Compound & Symmetry & System & Functional & Result \\
\hline
Mn$_{5}$CuGe$_{2}$ & Amm2 & ε_[010] = -3%, uniaxial & GGA-PBEsol & electronic density of states near the Fermi level (within about 0.2 eV) 0.877 states/eV per atom; spin polarization around the Fermi energy 34.36 %; largest local magnetic moment (spin contribution) 1.893 μB; total energy per atom referenced to zero strain 8.330 meV per atom; uniaxial stress σ (positive in tension) -7.673 GPa \\
W$_{2}$RuAg & P4/mmm & - & WC & electronic density of states near the Fermi level (within about 0.2 eV) 0.622 states/eV per atom; mean magnitude of the group velocity on the Fermi surface 4.534 10⁵ m/s \\
Ga4N2PAs & Cm & +3.38% shear strain between [010] and [100] & HSE & electronic density of states near the Fermi level (within about 0.2 eV) 0.054 states/eV per atom \\
Ga$_{4}$NP$_{2}$Sb & P3m1 & - & LDA & electronic density of states near the Fermi level (within about 0.2 eV) 0.131 states/eV per atom \\
Mn$_{2}$Al & I4/mmm & - & optPBE-vdW & electronic density of states near the Fermi level (within about 0.2 eV) 0.961 states/eV per atom; mean magnitude of the group velocity on the Fermi surface 2.074 10⁵ m/s; G$_{VRH}$ 124.6 GPa; VRH Young's modulus 310.3 GPa; elastic constant C$_{11}$ 346.7 GPa; elastic constant C$_{12}$ 113.3 GPa \\
Y$_{3}$PdNiCuSi$_{3}$ & P$\bar{6}$ & (0001) in-plane biaxial strain of -1.2% & r²SCAN & electronic density of states near the Fermi level (within about 0.2 eV) 0.296 states/eV per atom; total energy per atom referenced to zero strain 2.330 meV per atom; mean biaxial stress (tension positive) -1.863 GPa \\
NiAs-type AlAs & - & ε_[0001] = -2%, uniaxial & r²SCAN & electronic density of states near the Fermi level (within about 0.2 eV) 0.115 states/eV per atom; total energy per atom referenced to zero strain 3.546 meV per atom; uniaxial stress σ (positive in tension) -3.420 GPa \\
Y$_{2}$TiMoCSi$_{2}$ & Cm & - & LDA & electronic density of states near the Fermi level (within about 0.2 eV) 0.683 states/eV per atom \\
TiP & Fm$\bar{3}$m & - & WC+SOC & electronic density of states near the Fermi level (within about 0.2 eV) 0.664 states/eV per atom; mean magnitude of the group velocity on the Fermi surface 5.054 10⁵ m/s \\
ZnCu$_{3}$S$_{4}$ & P$\bar{4}$3m & - & SCAN & electronic density of states near the Fermi level (within about 0.2 eV) 0.663 states/eV per atom \\
MoNi$_{3}$Ag$_{4}$ & R3m & - & GGA-PBEsol & electronic density of states near the Fermi level (within about 0.2 eV) 0.976 states/eV per atom; spin polarization around the Fermi energy -38.09 %; largest local magnetic moment (spin contribution) 0.549 μB \\
Sr2Ag2PSb & P-6m2 & at 1.5 GPa & LDA & electronic density of states near the Fermi level (within about 0.2 eV) 0.042 states/eV per atom \\